DFT results

Formula	Space group	System	Theory	Remark	Result
gas-phase reaction e + CF₃CH₂CH₃ → CH₃CHCF₃ + H⁺ + 2e	-	parent molecule: 1,1,1-trifluoropropane	PBE0-D3(BJ)//ωB97X-D3(BJ)	-	thermochemical threshold energy at 0 K 17.74 eV
bare NiAl(110)	-	Al atom (bonded to 2 C, and to 2 Ni of the surface) of intact adsorbed AlHMe2, coverage 1.08 per nm²	PBEsol ΔSCF on r²SCAN+rVV10 geometries	its lab check passed, but had no case like this; partly dissociated, with a bond stretched by over 18%	core-level Al 2p3/2 binding-energy shift (relative to the substrate's own line) -0.17 eV
an isolated pair of neutral Cr and Nb atoms	-	lowest electronic state found, spin-unrestricted	scalar-relativistic r²SCAN	-	expectation value of S² (1.2 Å apart) 0.75; expectation value of S² (1.3 Å apart) 0.75; expectation value of S² (1.4 Å apart) 0.75; expectation value of S² (1.5 Å apart) 0.75; expectation value of S² (1.6 Å apart) 0.80; expectation value of S² (1.8 Å apart) 1.87
zinc-blende AlAs	F-43m	vanadium (V, which isn't a vacancy) on Al's site, with the pure elements as reservoirs	r²SCAN with HSE06 band edges	not checked against measurements	formation energy with Fermi level in mid gap 1.16 eV; most stable charge with Fermi level in mid gap 0.00 e
first transition state in the aqueous cleavage of the Ge-Cl bond of Ge(OH)3-Cl by water	-	3 further explicit waters, in pure water, associative path; at this point: Ge-O forms	ωB97M-V/SMD//B3LYP-D4	-	Ge-Cl Wiberg bond order (bond to the leaving group) 0.79; intrinsic atomic orbital charge on the central Ge 1.61 e; intrinsic atomic orbital charge on the leaving Cl -0.39 e; Ge-O Wiberg bond order (forming bond) 0.13
MoSi₂	I4/mmm	freestanding 1.19-nm-thick (101)-oriented thin film, 12 atomic layers, both faces Si-terminated and cut 0.99 Å above the next Mo layer	PBEsol + non-self-consistent spin-orbit coupling on rescaled r²SCAN geometries	-	density of states at the Fermi level 0.446 states/(eV atom)
aqueous-phase [Ru(NO₃)(H₂O)₅]+	-	octahedral, singlet, ligand bound by 1 O; ligand, in any protonation state: nitrate	B3LYP-D4/C-PCM with no outer waters	-	O-H bond length of the most positive H 0.972 Å; zero-point energy 374.6 kJ/mol; coordination number of Ru 6
Ru	P6₃/mmc	W substituting for Ru at the unstable stacking fault for 1/3[1̄21̄0] slip on (101̄0)	DFT-r2SCAN	-	Bader charge of W (on the site nearest the fault plane) 0.88 e; distance from W to its nearest atom (on the site nearest the fault plane) 2.545 Å; Bader charge of W (far from the fault) 0.90 e; distance from W to its nearest atom (far from the fault) 2.652 Å; relaxation volume (far from the fault) 2.3 Å³
am-SiO₂ with a surface OH concentration of 4.1 per nm²	-	C atom (bonded to 2 H, N and C; C-N 1.50 Å, C-C 1.52 Å) of intact adsorbed Hf(NEtMe)4, coverage 0.69 per nm²	PBEsol ΔSCF on r²SCAN+rVV10 geometries	not checked against measurements; one small patch, and a learned potential made the glass; the surface is metastable, as it has a lower form; at best metastable, as a reacted form is lower	core-level C 1s binding-energy shift (relative to C bonded to 2 H, N and C in gaseous Hf(NEtMe)4) 0.58 eV
perovskite SrTiO3	-	(111) film at +3% biaxial strain, space group Cc, pseudocubic axes a ≤ b ≤ c, single domain at 0 K and fixed strain	DFT (LDA)	the same calculation in r2SCAN+rVV10 missed its lab check; the cell is polar, so this may be a frozen ferroelectric's response; omits the quantum motion that keeps real SrTiO3 non-polar	mean static permittivity 163; static permittivity normal to the film 99.3; static permittivity along a 94.4; static permittivity along b 212; static permittivity along c 183
a 4-atom Al cluster on Rh(111)	-	unreacted with the surface	RPBE	the same calculation in r2SCAN+rVV10 missed its lab check; a larger cell may hold a lower, longer shape	energy of the heaped or upright form less the flat-lying form 1.45 eV
a-InGaZnO₄ (low density, 5.53 g/cc)	-	O atom (neighbours Ga at 1.83 Å (which has 4 O), Zn at 1.91 Å (3 O), Zn at 1.91 Å (4 O); 2.93 Å from the defect) at an O vacancy holding two H (charge +1; as two H on metals; the missing O was bonded to 1 Ga and 2 Zn; nearest metals Zn at 1.8 Å, Ga at 2.2 Å, Zn at 2.5 Å, Zn at 3.3 Å and Ga at 3.7 Å)	DFT-r2SCAN	a learned potential made the glass; the structure isn't a minimum in HSE06; this form is never the stable one in HSE06	net s spin on the atom (in its PAW sphere) 0.001 electrons; net p spin on the atom (in its PAW sphere) 0.067 electrons
Mn adatom on free-standing O-doped 1H-MoSe₂ monolayer (one upper-face Se replaced by O)	-	where it lands from above	r²SCAN+rVV10	-	Bader charge of Mn 0.82 e; Hirshfeld moment of Mn 5.20 μB; net spin moment 5 μB; shortest Mn-O distance 2.03 Å; shortest Mn-Se distance 2.71 Å; shortest Mn-Mo distance 2.98 Å
amorphous HfO₂ film surface with an areal OH density of 6.7/nm²	-	reaction O-H* + Hf(OtBu)4 → O-Hf(OtBu)3* + tBuOH (Hf(OtBu)4 = tetrakis(tert-butoxo)hafnium) at a full inhibitor layer of acetylacetone (enol) (bound by Hacac + OH* → C5H7O2* + H2O; 3.3 per nm²), less one molecule per cell,, 1.19 nm² cell, gas at 10 Pa	transition-state theory on rev-vdW-DF2//r²SCAN+rVV10	not checked against measurements; a surface atom is drawn up, over an unknown barrier; an unconfirmed saddle; one patch of a glass that a learned potential made; with estimated vibrations	log10 of the reverse rate constant in s⁻¹ (250 °C) 10.3; log10 of the reaction probability per collision (250 °C) -23.8
gas-phase ion-pair dissociation e⁻ + NbOCl → NbO⁺ + Cl⁻ + e⁻	-	-	B2GP-PLYP-D3(BJ)//ωB97X-D3(BJ)	not checked against measurements	thermochemical threshold energy at 0 K 8.11 eV
clean Cu(111)	-	reaction Ru(tmm)(CO)3 → Ru(CO)3* + tmm* (Ru(tmm)(CO)3 = tricarbonyl(trimethylenemethane)ruthenium) at a full inhibitor layer of butylphosphonic acid (bound by BuPO3H2 → PC4H10O3* + ½ H2; 5.4 per nm²), 1.48 nm² cell, gas at 10 Pa	transition-state theory on r²SCAN+rVV10	not checked against measurements; a surface atom is drawn up, over an unknown barrier; from a constrained structure, not a true saddle; its electronic state is in doubt; the final products' energy is unknown; with estimated vibrations	log10 of the net rate per site in s⁻¹, ignoring competing reactions (150 °C) -37.2; log10 of the net rate per site in s⁻¹, ignoring competing reactions (250 °C) -30.2; log10 of the net rate per site in s⁻¹, ignoring competing reactions (350 °C) -25.3